Computed values

crystal	space group	method	remark	result	experiment
P-3m1 BaMg2P2 (0001)/P42/mnm SnO2 (101) junction	-	r2SCAN+rVV10	-	W_sep 1.61 J m⁻²; minimum atom–atom distance between film and substrate 1.93 Å; interface dipole potential step ΔV -2.17 eV	-
I-42d AgGaTe2 (101) on Fm-3m LiBr (100)	-	r2SCAN+rVV10 with HSE06 band edges	-	valence band offset (AgGaTe2 relative to LiBr) 2.31 eV; conduction band offset (AgGaTe2 relative to LiBr) -2.76 eV	-
P-3m1 SnS2 (0001) on P21/c Ba3P14 (10-1)	-	r2SCAN+rVV10 with HSE06 band edges	-	valence band offset (SnS2 relative to Ba3P14) -1.02 eV; conduction band offset (SnS2 relative to Ba3P14) -1.17 eV	-
Pm-3m SrTl (100)/I-42d CuPN2 (101) junction	-	r2SCAN+rVV10	-	minimum atom–atom distance between film and substrate 2.37 Å; interface dipole potential step ΔV -2.02 eV	-
P-6m2 InSe (0001) on I4/mmm Ca4Bi2O (001)	-	r2SCAN+rVV10 with HSE06 band edges	-	valence band offset (InSe relative to Ca4Bi2O) -1.72 eV; conduction band offset (InSe relative to Ca4Bi2O) -1.54 eV	-
P21/c LaTaO4 (100) covered by I4/mmm Pt2Si (112)	-	r2SCAN+rVV10 with HSE06 band edges	this method failed a lab check: a barrier's change between two metals on one substrate	barrier height Φ_Bn 1.93 eV; barrier height Φ_Bp 3.07 eV	-
Fm-3m GeTe (111)/F-43m GaAs (111)A junction, coincidence cell 4	-	r2SCAN+rVV10	-	W_sep 0.926 J m⁻²; minimum atom–atom distance between film and substrate 2.46 Å; interface dipole potential step ΔV 0.403 eV	-
P-43m Cu3NbSe4(110) on F-43m BAs(110)	-	r2SCAN+rVV10	-	W_sep 0.791 J m⁻²; minimum atom–atom distance between film and substrate 2.10 Å; interface dipole potential step ΔV -0.762 eV	-
P21/c Ag2SiS3 (001) covered by Im-3m Cr (100)	-	r2SCAN+rVV10 with HSE06 band edges	this method failed a lab check: a barrier's change between two metals on one substrate	barrier height Φ_Bn 1.27 eV; barrier height Φ_Bp 1.23 eV	-
BaZr0.5Ti0.5O3/Ba0.5Pb0.5Zr0.75Ti0.25O3 heterojunction grown on BaZrO3(001)	-	a dielectric-dependent hybrid with spin–orbit coupling	-	valence band offset (BaZr0.5Ti0.5O3 relative to Ba0.5Pb0.5Zr0.75Ti0.25O3) -0.428 eV; theoretical band gap of BaZr0.5Ti0.5O3 3.89 eV; theoretical band gap of Ba0.5Pb0.5Zr0.75Ti0.25O3 3.57 eV	-
Sb (0001) coating on rutile-type SiO2 (100)	-	r2SCAN+rVV10 with HSE06 band edges	-	barrier height Φ_Bn 2.26 eV	-
wurtzite InSb	P63mc	r2SCAN	-	ρ 5.58 g cm⁻³; E_compound − E_competing phases 10 meV atom⁻¹; cohesive energy of the solid 2.71 eV per atom	InSb (F-43m): cohesive energy 523 kJ/mol, or 2.71 eV per atom (enthalpy of atomization); InSb (cubic, F-43m): density 5.789 g/cm³ (single crystal, 298 K)
CrB-type VB	-	r2SCAN+rVV10	-	E_form -0.9 eV per atom	formation enthalpy -138.49 kJ/mol, or -0.71768 eV/atom (298 K)
P63/mmc Al5C3N (0001) on Pm-3m SrTiO3 (100)	-	r2SCAN+rVV10 with HSE06 band edges	-	valence band offset (Al5C3N relative to SrTiO3) 2.45 eV; conduction band offset (Al5C3N relative to SrTiO3) 1.42 eV	-
P4/nmm LaOF (100)/F-43m BP (110) junction	-	r2SCAN+rVV10	-	W_sep 0.356 J m⁻²; minimum atom–atom distance between film and substrate 3.11 Å; interface dipole potential step ΔV -0.639 eV	-
Fm-3m GeTe (111) on P63/mmc WSe2 (0001)	-	r2SCAN+rVV10 with HSE06 band edges	-	valence band offset (GeTe relative to WSe2) 0.780 eV; conduction band offset (GeTe relative to WSe2) -0.354 eV	-